Compound; Symmetry; System; Functional; Result
ordered ZnS₀.₅Te₀.₅; R3m; +2% biaxial strain in the (10-10) plane; r2SCAN; "energy difference ΔE with respect to the unstrained lattice 6.580 meV/atom; mean in-plane stress (negative in compression) 2.211 GPa"
Al₃PAsSb; P3m1; -; r2SCAN+SOC; computed direct band gap 0.944 eV
Ga₃AlP₂Sb₂; R3m; -1.2% uniaxial strain along [11-20]; CAM-B3LYP+SOC; computed band gap 2.5 eV
SrCuSeF; P4/nmm; +2% uniaxial strain along [110]; r2SCAN; "energy difference ΔE with respect to the unstrained lattice 1.372 meV/atom; applied uniaxial stress (σ > 0 for tension) 1.198 GPa"